crystal & symmetry & system & functional & remark & result \\
\hline
polar Pca2₁ phase of HfO$_{2}$ with 18.8 cat.% Sn & - & fully relaxed, one Hf$_{26}$Sn$_{6}$O$_{64}$ special quasirandom structure (SQS), single-domain, x_1 along the long axis and x_3 along P, with P referenced to fluorite & hybrid DFT (HSE06) & not checked against measurements & elastic tensor component C$_{44}$ 94 GPa; elastic tensor component C$_{55}$ 43 GPa; elastic tensor component C$_{66}$ 111 GPa \\
magnesium-doped ZrO$_{2}$ in the polar Pca2_1 phase, Mg on 3.12% of cation sites with compensating V_O on 1.56% of O sites & - & film orientation (001), biaxial strain -2%, alloy model: one Zr$_{31}$MgO$_{63}$ SQS, domain state: single, tensor axes: 1 = long axis, 3 = P direction from the fluorite reference & DFT (r2SCAN) & not checked against measurements & elastic tensor component C$_{11}$ 412 GPa; elastic tensor component C$_{22}$ 385 GPa; elastic tensor component C$_{33}$ 406 GPa; elastic tensor component C$_{23}$ 146 GPa; elastic tensor component C$_{13}$ 128 GPa; elastic tensor component C$_{12}$ 184 GPa \\
non-crystalline In–Ga–Zn oxide with [In]:[Ga]:[Zn] = 3:1:2 & - & O atom (bonded to 4 In; 3.11 Å from the defect) at an O vacancy (charge +2; the missing O was bonded to 3 In and 1 Zn; nearest metals In at 2.4 Å, In at 2.5 Å, In at 2.6 Å, Zn at 2.8 Å and In at 3.5 Å) & HSE06 on r2SCAN geometries & such values missed their lab check; a learned potential made the glass & oxygen-17 quadrupolar coupling C_Q 2.68 MHz \\
zinc blende Si$_{0.5}$Ge$_{0.5}$ & #216 & C$_{\mathrm{i}}$, an ordered alloy, charge +1, C2v symmetry & RPBE at r2SCAN's lattice & - & average C–Si bond length (2 bonds of the defect C, 64-site supercell, single k-point) 1.832 Å \\